First-principles data

compound	symmetry	system	functional	remark	result
ZnSiS3	R-3	-	DFT-HSE06	-	average electron effective mass 0.54 m0
BaZnO2	Cmcm	-	DFT-HSE06	-	computed band-gap energy 3.9 eV
Sr2ScAuO6	Fm-3m	-	DFT-r2SCAN	-	formation enthalpy -2.3 eV per atom
CrB2	R-3m	-	BEEF-vdW	-	electronic density of states near the Fermi level (within about 0.2 eV) 0.422 states/eV per atom
InCdSb	P63mc	-	DFT-PBEsol	-	softest optical mode frequency at q = 0 (negative if unstable) 44.21 1/cm
GaAlB2P4	Amm2	biaxial ε_∥ = -2%, (001) plane	vdW-DF2	-	softest optical mode frequency at q = 0 (negative if unstable) 110.0 1/cm
KRbAl2Te4	P2/m	-	DFT-PBEsol	-	average electron effective mass 0.66 m0
BaNiCu	P-6m2	-	HSEsol	-	computed band-gap energy 0.0 eV
RbMgCsF4	I4mm	same cell size and shape as RbMgTlF4	HSE12	-	computed direct band gap 9.440 eV
AgScTe2	P-4m2	-	M06-2X	-	computed band-gap energy 4.3 eV
Cd3HgS2Se2	P3m1	-	PBEsol+D3	-	V/N 26 Å³ per atom
Li2MgZnN2	R3m	+3% [11-20]/[1-100] shear strain	DFT-PBEsol	-	softest optical mode frequency at q = 0 (negative if unstable) 195.4 1/cm; mean electronic dielectric constant ε_∞ 5.948; direction-averaged n(0) 2.439
CuAu	P6/mmm	-	DFT-HSE06	without LO-TO splitting	top zone-centre optical mode 230 1/cm
K2Li2SnTe4	Fmm2	-	DFT-PBEsol	doubtful	ε(0) 11
BaAu3Ag2	P6/mmm	-	TM	-	V/N 22 Å³ per atom
LaScTa2O8	C2	biaxial ε_∥ = -1%, (100) plane	DFT-r2SCAN	-	lattice parameter a 6.969 Å; length of lattice vector b 10.90 Å; length of lattice vector c 4.985 Å; crystal density 7.596 g/cm³; nearest-neighbor distance averaged over all atoms 1.966 Å; shortest Sc–X distance (X in the first shell) 2.161 Å